Within r2SCAN+rVV10, CuInSn2SiN4 in No. 7 is found to have a density of 6.13 g/cm³, an energy above competing phases of 159 meV/atom and a cohesive energy of 4.42 eV/atom.
ZrVFe4 in No. 216 was studied in r²SCAN, where its density equals 7.30 g/cm³, its energy above competing phases equals 86 meV/atom, its cohesive energy equals 4.91 eV/atom and its states at Fermi level equals 1.04 per eV per atom.
Within r²SCAN, Fe7Ir2 in No. 164 is found to have a density of 11.34 g/cm³, an energy above competing phases of 7 meV/atom, a cohesive energy of 5.35 eV/atom and a states at Fermi level of 0.33 per eV per atom.
Within r²SCAN, Zr2WB4N in No. 166 is found to have a density of 8.74 g/cm³, an energy above competing phases of 149 meV/atom, a cohesive energy of 7.03 eV/atom and a states at Fermi level of 0.22 per eV per atom.
BaSrBi2OSe4 in No. 11 was studied in r²SCAN, where its density equals 5.94 g/cm³ and its cohesive energy equals 3.87 eV/atom.
Within r²SCAN, Si2BAs in C222 is found to have a density of 3.63 g/cm³, an energy above competing phases of 31 meV/atom and a states at Fermi level of 0.02 per eV per atom.
Within r²SCAN, Ca2Cu2Te3 in No. 2 (ISPIN = 1) is found to have a density of 5.17 g/cm³, a cohesive energy of 3.79 eV/atom and a states at Fermi level of 0.049 per eV per atom.
Within r²SCAN, Ni3Mo2N4 in No. 166 is found to have a density of 8.11 g/cm³, an energy above competing phases of 54 meV/atom, a cohesive energy of 5.17 eV/atom and a states at Fermi level of 0.04 per eV per atom.
Ca2La2O5 in No. 12 was studied in r²SCAN, where its density equals 4.76 g/cm³, its energy above competing phases equals 97 meV/atom and its cohesive energy equals 6.29 eV/atom.
MoTcBr7 in No. 1 was studied in r2SCAN+rVV10, where its density equals 4.48 g/cm³, its energy above competing phases equals 23 meV/atom and its cohesive energy equals 3.19 eV/atom.
Within r²SCAN, Sc2Ir5BeB2 in No. 127 is found to have a density of 14.16 g/cm³, an energy above competing phases of -51 meV/atom, a cohesive energy of 6.87 eV/atom and a states at Fermi level of 0.29 per eV per atom.
Within r²SCAN, 6H-BaTcO3 in No. 194 is found to have a density of 6.94 g/cm³, an energy above competing phases of -73 meV/atom and a cohesive energy of 5.78 eV/atom.